DFT results

With PET-OMAD-S (machine-learned potential), we obtain for monoclinic CdS5SeZn5 (space group P2, no. 3) a bulk modulus K of 71 GPa. Calculations on orthorhombic Al3Co3Li3NbTa2 (space group Imm2, no. 44) with r2SCAN yield a bulk modulus K of 161 GPa. Calculations on orthorhombic BaLi2P2 (space group Fmmm, no. 69) with PET-OMAD-S (machine-learned potential) yield a bulk modulus K of 42 GPa. With MEAM (force field), we obtain for orthorhombic Co6Fe8MnNi (space group Fmmm, no. 69) a bulk modulus K of 203 GPa. Calculations on AgZnCdAlS4 (space group I-4) with PET-OMat-S (machine-learned potential) yield a bulk modulus K of 62 GPa. Calculations on orthorhombic FeRu5Si3Ti3 (space group Imm2, no. 44) with SevenNet-l3i5 (machine-learned potential) yield a bulk modulus K of 260 GPa. With HSE06, we obtain for orthorhombic AuCsPRb (space group Ama2, no. 40) a bulk modulus K of 18 GPa. With PBEsol, we obtain for trigonal Ga2Mn2Si (space group P-3m1, no. 164) a bulk modulus K of 135 GPa.